DFT results

| compound | system | functional | remark | result |
|---|---|---|---|---|
| substitutional N at the O site in amorphous In2O3 | O site, first-shell In at 2.15, 2.17, 2.20 and 2.33 Å in the undefected cell | HSE06 (relaxed in HSE06) | a learned potential made the glass; not checked against measurements, and a related check on crystals missed; one site in one model | (0/+) charge transition level below the CBM 0.64 eV; (-/0) charge transition level below the CBM 0.55 eV; (-/+) charge transition level above the VBM 1.45 eV; (0/+) charge transition level above the VBM 1.40 eV; (-/0) charge transition level above the VBM 1.49 eV |
| monoclinic hafnium(IV) oxide | H_i–C_O center, charge 0, spin 1/2, on the O site with 3 Hf at a mean 2.08 Å, about C1 symmetry, nucleus: H with 1 C at 1.10 Å and 1 Hf at 2.24 Å, part of the defect, 1.1 Å from the atom with the most spin | HSE | this charge is never the stable one | ¹H isotropic hyperfine coupling constant -35.6 MHz; T(¹H) (A∥ = A_iso + 2T) -16.1 MHz; ∫(ρ↑ − ρ↓) dV over the atom's Voronoi cell 0.064 electrons; s-orbital spin population in the atom's PAW sphere -0.009 electrons; p-orbital spin population in the atom's PAW sphere 0.006 electrons |
| the gas-phase reaction Rh(MeCp)(chd) + H2 → RhH(chd) + MeCpH | chd: 1,3-cyclohexadiene | transition-state theory on CCSD(T)//PBE0-D3(BJ) | not checked against measurements; the saddle lies below the separated products; oxidative addition wasn't searched | log10 of the pseudo-first-order rate constant in s⁻¹ at 100 Pa of co-reactant and 200 °C -17.3; log10 of the pseudo-first-order rate constant in s⁻¹ at 100 Pa of co-reactant and 300 °C -12.5; log10 of the pseudo-first-order rate constant in s⁻¹ at 100 Pa of co-reactant and 400 °C -10.0 |
| Q³ α-cristobalite SiO2(101) surface (4.9 SiOH nm⁻²) | band of the O-H stretch of weakly hydrogen-bonded OH bonded to Si (2 modes per cell) at the reacting site before the step O-H* + SiMe2(NMe2)2 → O-SiMe(NMe2)2* + CH4, slab model with a cell area of 1.6 nm² | GGA-PBEsol | - | ⟨d⟩ of the stretching bonds 0.985 Å |
| a-GaZnO (Ga:Zn = 1:2) | Zn atom (neighbours O at 1.94, 1.95, 1.97 and 1.99 Å; nearest metal Ga at 2.83 Å; 2.58 Å from the defect) at interstitial H (charge 0; as H on metal; nearest metals Zn at 1.8 Å, Zn at 1.8 Å, Zn at 2.0 Å, Zn at 2.6 Å and Ga at 2.8 Å) | LAK on r2SCAN geometries | a learned potential made the glass; the structure isn't a minimum in HSE06; the isotropic part lacks core polarization; this form is never the stable one in HSE06 | isotropic value of the ⁶⁷Zn hyperfine A tensor -9.3 MHz; smallest-magnitude principal value of the ⁶⁷Zn hyperfine tensor -8.8 MHz; intermediate-magnitude ⁶⁷Zn A-tensor principal component -9.1 MHz; ⁶⁷Zn hyperfine coupling Azz (largest-magnitude principal value) -9.9 MHz |
| gas-phase dissociative ionization e⁻ + AlMe(OiPr) → Al(OiPr)⁺ + CH3 + 2 e⁻ | - | ωB97M-V//ωB97X-D3(BJ) | not checked against measurements | thermochemical threshold at 0 K 9.91 eV |
| Hf0.5Zr0.5O2:Ge (18.8 cat%) in the monoclinic P21/c phase | stress-free, Hf13Zr13Ge6O64 SQS supercell, one configuration | LDA | not checked against measurements; the polar phase is strongly distorted; the monoclinic phase is strongly distorted | ΔE relative to the polar Pca2_1 phase -36.0 meV per formula unit |
| gas-phase electron-impact dissociative ionization e + GeClI2 → GeClI⁺ + I + 2e | - | CCSD(T)//ωB97X-D3(BJ) | not checked against measurements | thermochemical threshold at 0 K 10.30 eV |